Simulation summary

We ran r2SCAN on V5Se2S2 (C2/m, monoclinic) and found that its density of states within about 0.4 eV of the Fermi level is 0.648 states/eV per atom.